DFT results

| Formula | Space group | Case | Theory | Result |
|---|---|---|---|---|
| PbCoZrLi | P4_2/mmc, #131 | - | HSE12 | electronic density of states near the Fermi level (within about 0.4 eV) 0.328 states/eV per atom; near-E_F spin polarization -19.98 %; maximum local spin moment 1.831 μB |
| Ta4Co7Ag | R-3m | -3% uniaxial strain along [1-100], other dimensions held | r2SCAN | electronic density of states near the Fermi level (within about 0.4 eV) 1.030 states/eV per atom; near-E_F spin polarization -1.33 %; maximum local spin moment 1.609 μB; energy difference ΔE with respect to the unstrained lattice 12.92 meV/atom; σ_uniaxial (tensile > 0) -11.13 GPa |
| ordered Sn0.5Ge0.4375Si0.0625 | P3m1, #156 | - | LDA | electronic density of states near the Fermi level (within about 0.4 eV) 0.134 states/eV per atom |
| Co8AgNiPt2 | P2/m, #10 | - | LDA | electronic density of states near the Fermi level (within about 0.4 eV) 1.202 states/eV per atom; near-E_F spin polarization -55.05 %; maximum local spin moment 1.634 μB |